First-principles data

| Formula | Symmetry | Method | Result |
|---|---|---|---|
| Ti6PtAl2 | P-62m | DFT-PBEsol | elastic modulus C$_{33}$ 200.1 GPa; elastic modulus C$_{44}$ 67.51 GPa; ν (Hill average) 0.300; speed of sound (longitudinal, polycrystalline) 5.957 km/s; polycrystalline shear wave velocity 3.183 km/s; Debye temperature (elastic) 416.5 K |
| Al$_3$As$_3$GaP | R3m | DFT-PBEsol | elastic modulus C$_{33}$ 148.4 GPa; elastic modulus C$_{44}$ 36.70 GPa; ν (Hill average) 0.264; Vickers hardness (empirical model) 6.315 GPa; speed of sound (longitudinal, polycrystalline) 5.858 km/s; polycrystalline shear wave velocity 3.319 km/s |
| AgCl$_6$RbSn | P312 | DFT (LDA) | elastic modulus C$_{33}$ 12.74 GPa; elastic modulus C$_{44}$ 9.21 GPa; ν (Hill average) 0.389; speed of sound (longitudinal, polycrystalline) 2.592 km/s; polycrystalline shear wave velocity 1.107 km/s; Debye temperature (elastic) 120.8 K |
| B$_2$Mo$_2$W | P4/mbm | DFT-PBEsol | elastic modulus C$_{33}$ 534.3 GPa; elastic modulus C$_{44}$ 210.2 GPa; ν (Hill average) 0.265; speed of sound (longitudinal, polycrystalline) 7.018 km/s; polycrystalline shear wave velocity 3.969 km/s; Debye temperature (elastic) 586.3 K |
| Si13C | I-4m2 | DFT-PBEsol | elastic modulus C$_{33}$ 166.2 GPa; elastic modulus C$_{44}$ 75.68 GPa; ν (Hill average) 0.243; Vickers hardness (empirical model) 9.446 GPa; speed of sound (longitudinal, polycrystalline) 8.715 km/s; polycrystalline shear wave velocity 5.076 km/s |
| AsNi$_5$Si | P4/mmm | DFT-PBEsol | elastic modulus C$_{33}$ 254.0 GPa; elastic modulus C$_{44}$ 108.2 GPa; ν (Hill average) 0.337; speed of sound (longitudinal, polycrystalline) 6.119 km/s; polycrystalline shear wave velocity 3.037 km/s; Debye temperature (elastic) 449.9 K |
| CGe$_2$Sn$_3$ | I$\bar{4}$m2 | DFT-PBEsol | elastic modulus C$_{33}$ 101.2 GPa; elastic modulus C$_{44}$ 42.09 GPa; ν (Hill average) 0.287; Vickers hardness (empirical model) 5.061 GPa; speed of sound (longitudinal, polycrystalline) 4.339 km/s; polycrystalline shear wave velocity 2.372 km/s |
| Al$_2$Ga$_3$InN$_6$ | P$\bar{4}$m2 | DFT-PBEsol | elastic modulus C$_{33}$ 252.7 GPa; elastic modulus C$_{44}$ 133.6 GPa; ν (Hill average) 0.276; Vickers hardness (empirical model) 14.47 GPa; speed of sound (longitudinal, polycrystalline) 7.523 km/s; polycrystalline shear wave velocity 4.184 km/s |
| F$_4$Ir$_4$SSe$_3$ | R3m | rVV10 | elastic modulus C$_{33}$ 52.94 GPa; elastic modulus C$_{44}$ 8.70 GPa; max. Γ phonon freq. (computed cell) 396.1 cm-1; mixing enthalpy with respect to R3m IrSF and R3m IrSeF 0.194 meV atom⁻¹; ν (Hill average) 0.323 |
| CoIn2 | I4/mcm | DFT-PBEsol | elastic modulus C$_{33}$ 76.83 GPa; elastic modulus C$_{44}$ 43.08 GPa; ν (Hill average) 0.166; speed of sound (longitudinal, polycrystalline) 3.631 km/s; polycrystalline shear wave velocity 2.299 km/s; Debye temperature (elastic) 286.0 K |
| Al$_3$Nb$_2$Ni | R$\bar{3}$m | DFT-HSE06 | elastic modulus C$_{33}$ 345.3 GPa; elastic modulus C$_{44}$ 116.3 GPa; ν (Hill average) 0.216; speed of sound (longitudinal, polycrystalline) 7.346 km/s; polycrystalline shear wave velocity 4.420 km/s; Debye temperature (elastic) 593.6 K |
| Hf$_2$S$_3$Te$_3$Zr | P3m1 | r²SCAN+rVV10 | elastic modulus C$_{33}$ 35.27 GPa; elastic modulus C$_{44}$ 10.66 GPa; ν (Hill average) 0.222 |
| Al$_4$AsNP$_2$ | P$\bar{4}$m2 | DFT-PBEsol | elastic modulus C$_{33}$ 118.9 GPa; elastic modulus C$_{44}$ 59.23 GPa; ν (Hill average) 0.284; Vickers hardness (empirical model) 7.432 GPa; speed of sound (longitudinal, polycrystalline) 7.360 km/s; polycrystalline shear wave velocity 4.040 km/s |
| Al$_3$Pd$_2$RuZr$_3$ | P$\bar{6}$2m | DFT-PBEsol | elastic modulus C$_{33}$ 198.6 GPa; elastic modulus C$_{44}$ 57.15 GPa; ν (Hill average) 0.402; speed of sound (longitudinal, polycrystalline) 5.137 km/s; polycrystalline shear wave velocity 2.084 km/s; Debye temperature (elastic) 271.7 K |
| At$_2$Hg | P4$_2$/nmc | DFT (LDA) | elastic modulus C$_{33}$ 20.21 GPa; elastic modulus C$_{44}$ 9.29 GPa; ν (Hill average) 0.341 |
| BeBr$_4$Li$_2$ | I$\bar{4}$2m | DFT-PBEsol | elastic modulus C$_{33}$ 22.20 GPa; elastic modulus C$_{44}$ 9.04 GPa; ν (Hill average) 0.325; speed of sound (longitudinal, polycrystalline) 2.622 km/s; polycrystalline shear wave velocity 1.336 km/s; Debye temperature (elastic) 150.9 K |
| CdHgZn2Te4 | P3m1 | DFT-PBEsol | elastic modulus C$_{33}$ 87.12 GPa; elastic modulus C$_{44}$ 14.26 GPa; ν (Hill average) 0.329; speed of sound (longitudinal, polycrystalline) 3.256 km/s; polycrystalline shear wave velocity 1.643 km/s; Debye temperature (elastic) 174.5 K |
| MgNiP | P4/nmm | DFT-r2SCAN | elastic modulus C$_{33}$ 210.3 GPa; elastic modulus C$_{44}$ 70.03 GPa; ν (Hill average) 0.275; speed of sound (longitudinal, polycrystalline) 6.654 km/s; polycrystalline shear wave velocity 3.709 km/s; Debye temperature (elastic) 511.0 K |
| S$_4$Ta | P4/mcc | DFT-PBEsol | elastic modulus C$_{33}$ 179.1 GPa; elastic modulus C$_{44}$ 43.53 GPa; ν (Hill average) 0.200; speed of sound (longitudinal, polycrystalline) 5.152 km/s; polycrystalline shear wave velocity 3.155 km/s; Debye temperature (elastic) 393.7 K |
| AlMgPt$_2$ | P4/mmm | DFT-PBEsol | elastic modulus C$_{33}$ 226.9 GPa; elastic modulus C$_{44}$ 92.17 GPa; ν (Hill average) 0.309; speed of sound (longitudinal, polycrystalline) 4.695 km/s; polycrystalline shear wave velocity 2.466 km/s; Debye temperature (elastic) 335.6 K |
| WTi2C2Si | P63/mmc | DFT-PBEsol | elastic modulus C$_{33}$ 347.7 GPa; elastic modulus C$_{44}$ 181.6 GPa; ν (Hill average) 0.241; speed of sound (longitudinal, polycrystalline) 7.235 km/s; polycrystalline shear wave velocity 4.228 km/s; Debye temperature (elastic) 613.8 K |
| F$_6$Na$_2$Te | P$\bar{3}$1m | DFT-PBEsol | elastic modulus C$_{33}$ 55.50 GPa; elastic modulus C$_{44}$ 29.62 GPa; ν (Hill average) 0.290; speed of sound (longitudinal, polycrystalline) 4.240 km/s; polycrystalline shear wave velocity 2.305 km/s; Debye temperature (elastic) 312.6 K |
| NiPdSi | P4$_2$/mmc | DFT-PBEsol | elastic modulus C$_{33}$ 237.8 GPa; elastic modulus C$_{44}$ 57.52 GPa; Drude plasma energy ħω_p averaged over directions 6.244 eV; Drude plasma frequency for light polarized in the basal plane 5.413 eV; Drude plasma frequency for light polarized along c 7.640 eV; bulk resistivity × MFP, directional mean 10.49 10⁻¹⁶ Ω m² |
| PdNiIn3 | P3m1 | DFT-PBEsol | elastic modulus C$_{33}$ 217.3 GPa; elastic modulus C$_{44}$ 52.24 GPa; Drude plasma energy ħω_p averaged over directions 5.345 eV; Drude plasma frequency for light polarized in the basal plane 5.732 eV; Drude plasma frequency for light polarized along c 4.472 eV; bulk resistivity × MFP, directional mean 14.63 10⁻¹⁶ Ω m² |
| CdMn$_2$O$_6$Ti | R3 | DFT-PBEsol | elastic modulus C$_{33}$ 211.5 GPa; elastic modulus C$_{44}$ 47.87 GPa; largest local spin magnetic moment μ$_{spin}$ 3.875 μB; ν (Hill average) 0.347; speed of sound (longitudinal, polycrystalline) 6.698 km/s; polycrystalline shear wave velocity 3.240 km/s |
| Sc2LiGa3 | P3m1 | DFT-PBEsol | elastic modulus C$_{33}$ 126.4 GPa; elastic modulus C$_{44}$ 66.87 GPa; ν (Hill average) 0.200; speed of sound (longitudinal, polycrystalline) 5.525 km/s; polycrystalline shear wave velocity 3.382 km/s; Debye temperature (elastic) 429.4 K |
| AlAsInP | R3m | DFT-r2SCAN | elastic modulus C$_{33}$ 141.6 GPa; elastic modulus C$_{44}$ 34.04 GPa; ν (Hill average) 0.271; Vickers hardness (empirical model) 5.883 GPa; speed of sound (longitudinal, polycrystalline) 5.408 km/s; polycrystalline shear wave velocity 3.030 km/s |
| Pd3Si2 | R-3m | DFT-PBEsol | elastic modulus C$_{33}$ 355.1 GPa; elastic modulus C$_{44}$ 52.65 GPa; ν (Hill average) 0.367; speed of sound (longitudinal, polycrystalline) 5.184 km/s; polycrystalline shear wave velocity 2.378 km/s; Debye temperature (elastic) 330.6 K |
| CSY$_2$ | R3m | DFT-PBEsol | elastic modulus C$_{33}$ 244.3 GPa; elastic modulus C$_{44}$ 54.72 GPa; ν (Hill average) 0.252; speed of sound (longitudinal, polycrystalline) 6.321 km/s; polycrystalline shear wave velocity 3.641 km/s; Debye temperature (elastic) 455.1 K |
| Al$_5$Pt | P$\bar{3}$m1 | DFT-HSE06 | elastic modulus C$_{33}$ 176.7 GPa; elastic modulus C$_{44}$ 47.52 GPa; ν (Hill average) 0.340; speed of sound (longitudinal, polycrystalline) 5.149 km/s; polycrystalline shear wave velocity 2.534 km/s; Debye temperature (elastic) 336.5 K |
| AlSiO3 | P-31m | DFT-PBEsol | elastic modulus C$_{33}$ 239.7 GPa; elastic modulus C$_{44}$ 58.96 GPa; ν (Hill average) 0.261; speed of sound (longitudinal, polycrystalline) 9.328 km/s; polycrystalline shear wave velocity 5.303 km/s; Debye temperature (elastic) 793.7 K |
| Cu$_2$Ga$_2$ScY | P$\bar{3}$m1 | DFT-PBEsol | elastic modulus C$_{33}$ 145.5 GPa; elastic modulus C$_{44}$ 52.43 GPa; Drude plasma energy ħω_p averaged over directions 4.072 eV; Drude plasma frequency for light polarized in the basal plane 4.069 eV; Drude plasma frequency for light polarized along c 4.078 eV; bulk resistivity × MFP, directional mean 15.80 10⁻¹⁶ Ω m² |